gas-phase reaction IrH3F3 + H2 → IrH4F2 + HF by ωB97X-D3(BJ) (remark: a species has a lower, rearranged form; a species is a high-lying quartet, not what would really form) => length of the reacting Ir–F bond in the first reactant 1.91 Å, Mayer bond index for the Ir-F bond that reacts in the first reactant 0.81, Hirshfeld partial charge on the Ir atom of the first reactant 0.54 e
GaP, phosphorus-site vacancy (V(P)), net spin 0 μB at charge +3 and 1 μB at charge +2 by r2SCAN meta-GGA (remark: one charge is never the lowest (negative U); one charge would lose its carrier to a band; such values missed their lab check) => Franck–Condon shift d_FC in charge state +3, from the geometry of charge state +2 0.41 eV, HR factor, q = +3, starting at the q = +2 geometry 29, effective phonon energy ħΩ in charge state +3, along the +3/+2 configuration coordinate 14 meV, Franck–Condon shift d_FC in charge state +2, from the geometry of charge state +3 0.34 eV, HR factor, q = +2, starting at the q = +3 geometry 26, effective phonon energy ħΩ in charge state +2, along the +3/+2 configuration coordinate 13 meV
reaction MoO2(acac)2* + O* → MoO2(acac)* + CH3C(O)2CHC(CH3)O* on Mo(111), acac: acetylacetonate by optB88-vdW//rev-vdW-DF2 (remark: this method puts whole depositions too far uphill) => ΔE_rxn (species adsorbed separately) -0.44 eV
4H-SiC, aluminum–arsenic defect pair (Al(Si)–As(Si)), in its lowest form at each charge by HSE06 hybrid DFT (remark: not checked against measurements) => formation energy change ΔE_form of the defect in charge state 0 for a -1.5% hydrostatic change in cell volume 118 meV, formation energy change ΔE_form of the defect in charge state 0 for a +1.5% hydrostatic change in cell volume -116 meV, change in defect formation energy at -2% biaxial strain in the (001) plane for charge state 0 286 meV, change in defect formation energy at +2% biaxial strain in the (001) plane for charge state 0 -276 meV, E_form(ε = -1%) − E_form(ε = 0), uniaxial σ ∥ [100], q = 0, lowest-energy orientation 54 meV, E_form(ε = +1%) − E_form(ε = 0), uniaxial σ ∥ [100], q = 0, lowest-energy orientation -58 meV
amorphous ternary oxide containing indium and zinc in a mole ratio of 1 to 2, In atom (with a share of the trapped electrons; neighbours O at 2.07, 2.08 and 2.32 Å; nearest metal In at 2.79 Å; 3.04 Å from the defect) at interstitial H (charge -1; as a hydroxyl; nearest metals Zn at 2.3 Å, Zn at 2.4 Å, In at 2.8 Å, Zn at 3.0 Å and In at 3.0 Å) by LAK ΔSCF on r2SCAN geometries (remark: not checked against measurements; a learned potential made the glass; it may ionize in a larger cell; metals trap two of the electrons, and in HSE06 such forms are almost never as stable as charge +1; without the cell's charged background, about 0.2 eV higher per unit of positive charge) => In 3d core-level binding energy shift relative to the In average in the defect-free film -0.25 eV
Ge–O bond scission in GeH(SiH3)2-OH, a molecular model of SiGe, via acidic hydrolysis with H3O⁺ in water, 3 further explicit waters, etchant at 1 mol/L, associative path by LC-ωPBE-D3(BJ)/SMD//B3LYP-D4 (remark: this method missed its lab check; in ωB97M-V/SMD it lies below a neighboring minimum, so is no barrier from that side) => Gibbs free energy of the first transition state (Ge-O bond formation and H transfer) relative to the separated reactants at 25 °C 19.8 kJ mol⁻¹
amorphous Ga2O3, Ga atom (bonded to 5 O; to 6 O without the defect; 2.95 Å from the defect) at interstitial H (charge -1; as a hydroxyl; nearest metals Ga at 2.3 Å, Ga at 2.5 Å, Ga at 2.7 Å, Ga at 2.8 Å and Ga at 3.0 Å) by HSE06 on r2SCAN geometries (remark: such values missed their lab check; a learned potential made the glass; metals trap two of the electrons; includes a lasting rearrangement of the glass) => gallium-71 quadrupolar coupling C_Q 12.0 MHz
InGaZnO4 with an amorphous structure, O atom (bonded to 2 Ga and 1 Zn; 3.84 Å from the defect) at an O vacancy with one H 3.5 Å away (charge -1; as H on metal; the missing O was bonded to 3 In and 1 Ga; the metals nearest to the vacant site are In at 1.6 Å, In at 1.8 Å, In at 2.2 Å, Zn at 3.5 Å and Ga at 3.6 Å) by r2SCAN meta-GGA (remark: such values missed their lab check; a learned potential made the glass; metals trap two of the electrons, and in HSE06 such forms are almost never as stable as charge +1) => C_Q(¹⁷O) 6.02 MHz, η_Q 0.03